DFT results

## the second transition state in the aqueous cleavage of the Ge-N bond of Ge(OH)3-NHGeH3 (a cluster model of germanium oxynitride) by acid hydrolysis with H3O⁺, 3 further explicit waters, etchant at 1 mol/L, associative path; at this point: H transfer
B3LYP-D4/C-PCM results
internuclear distance of the scissile Ge–N bond to the leaving group: 2.047 Å
imaginary frequency magnitude: 558 1/cm

## third transition state in the aqueous cleavage of the Ge-N bond of Ge(OH)3-NHGe(OH)3 (a cluster model of the oxidised surface of a nitride of Ge) by HF2⁻, 3 further explicit waters, etchant at 1 mol/L, associative path; at this point: Ge-N breaks
B3LYP-D4/C-PCM results
internuclear distance of the scissile Ge–N bond to the leaving group: 2.954 Å
imaginary frequency magnitude: 91 1/cm

## gaseous Ge(hmds)⁻, triplet, anion of: (bis(trimethylsilyl)amido)germanium
ωB97X-D3(BJ) results
r(Ge-N): 2.007 Å

## third intermediate in the aqueous cleavage of the Ge-N bond of Ge(OH)3-NH2 (a cluster model of the oxidised surface of a nitride of Ge) by OH⁻, 3 further explicit waters, etchant at 1 mol/L, associative path; at this point: adduct
B3LYP-D4/C-PCM results
internuclear distance of the scissile Ge–N bond to the leaving group: 2.139 Å